formula  system  functional  remark  ΔE‡ relative to the separated reactants [eV]  barrier height measured from the adsorbed state [eV]
pristine NiSi(010) in the Pnma setting, where b is the smallest lattice parameter  reaction [C4H9S]* + Ru(EtCp)2 → EtCp* + [C4H9S]Ru(EtCp) (Ru(EtCp)2 = bis(ethylcyclopentadienyl)ruthenium) at a full inhibitor layer of butanethiol (bound by BuSH → C4H9S* + H*; 4.4 per nm²), supercell area of 1.13 nm²  r²SCAN+rVV10  not checked against measurements; from a constrained structure, not a true saddle; the slab has a lower form  4.73  5.55